Simulation summary

* thermal ALD, film: NiAl, starting surface: NiAl(100), Al-terminated, pulse sequence: Ni(CO)4, AlCl3, H2, doses: 10 Pa for 2 s then 100 Pa for 10 s then 100 Pa for 10 s, with 5 s purges: a mean-field microkinetic model on r2SCAN+rVV10//rev-vdW-DF2 (worse than guessing on published processes) (remark: this model missed its lab check; growth from the precursor alone may be false; the model has no sink for the precursor's carbon, so any that stays limits growth; saturation is unsure, as dense layers rebuild the surface; no growth of NiAl, with solid C favoured; that may be false, as this functional puts deposition too far uphill) net per-cycle Al growth at 100 °C 0.0054 atoms/nm², net per-cycle Ni growth at 100 °C 0.0088 atoms/nm²
* thermal ALD of CuAl on Al/Cu-terminated η2-CuAl(001) (axes b < c < a) from Cu(P(CH3)3)(acac), then Al(C2H5)3, doses: 10 Pa for 2 s then 100 Pa for 10 s, with 5 s purges, acac: acetylacetonate: a mean-field microkinetic model on rev-vdW-DF2 (worse than guessing on published processes) (remark: this model missed its lab check; growth from the precursor alone may be false; the model has no sink for the precursor's carbon, so any that stays limits growth; saturation is unsure, as dense layers rebuild the surface; growth, off the film's composition, with solid C favoured; the co-reactant alone keeps depositing its own metal; not yet steady) net per-cycle Al growth at 400 °C 0.077 atoms/nm², net per-cycle Cu growth at 400 °C 0.17 atoms/nm²
* thermal ALD of Al3Ti on Al-terminated Al3Ti(110) from Ti(CH3)2Cp2, then Al(N(CH3)2)3, then H2, doses: 10 Pa for 2 s then 100 Pa for 10 s then 100 Pa for 10 s, with 5 s purges: a mean-field microkinetic model on RPBE//rev-vdW-DF2 (worse than guessing on published processes) (remark: this model missed its lab check; the model has no sink for the precursor's carbon, so any that stays limits growth; saturation is unsure, as dense layers rebuild the surface; no growth of Al3Ti, with solid Al4C3 favoured; that may be false, as this functional puts deposition too far uphill; the co-reactant alone keeps depositing its own metal; not yet steady) net per-cycle Al growth at 400 °C 0.86 atoms/nm², net per-cycle Ti growth at 400 °C 0.0053 atoms/nm²
* thermal ALD of RuAl on Al/Ru-terminated RuAl(110) from Ru(EtCp)2, then Al(C2H5)3, doses: 10 Pa for 2 s then 100 Pa for 10 s, with 5 s purges: a mean-field microkinetic model on RPBE//rev-vdW-DF2 (worse than guessing on published processes) (remark: this model missed its lab check; the model has no sink for the precursor's carbon, so any that stays limits growth; no growth of RuAl, with solid C favoured; that may be false, as this functional puts deposition too far uphill; not yet steady) net per-cycle Al growth at 300 °C 0.022 atoms/nm², net per-cycle Ru growth at 300 °C 0.00 atoms/nm², net per-cycle Al growth at 400 °C 0.0081 atoms/nm², net per-cycle Ru growth at 400 °C 0.00 atoms/nm²
* thermal ALD of CuAl2 on Al/Cu-terminated θ-CuAl2(101) from Cu(P(CH3)3)(acac), then AlH3(N(CH3)3), doses: 10 Pa for 2 s then 100 Pa for 10 s, with 5 s purges, acac: acetylacetonate: a mean-field microkinetic model on optB88-vdW//rev-vdW-DF2 (worse than guessing on published processes) (remark: this model missed its lab check; growth from the precursor alone may be false; the precursor already loosens a ligand as it lands; the model has no sink for the precursor's carbon, so any that stays limits growth; saturation is unsure, as dense layers rebuild the surface; the cycles deposit an excess of the co-reactant's metal, off the film's composition, with solid Al2O3 favoured; the co-reactant alone keeps depositing its own metal; not yet steady) net per-cycle Al growth at 300 °C 84000 atoms/nm², net per-cycle Cu growth at 300 °C 0.30 atoms/nm²
* thermal ALD of ZrAl3 on Al-terminated D023-ZrAl3(110) from ZrCpCl3, then AlCl3, then H2, doses: 10 Pa for 2 s then 100 Pa for 10 s then 100 Pa for 10 s, with 5 s purges: a mean-field microkinetic model on rev-vdW-DF2 (worse than guessing on published processes) (remark: this model missed its lab check; the model has no sink for the precursor's carbon, so any that stays limits growth; etching, with solid ZrC favoured; that may be false, as this functional puts deposition too far uphill) net per-cycle Al growth at 300 °C -1.2 atoms/nm², net per-cycle Zr growth at 300 °C -0.39 atoms/nm²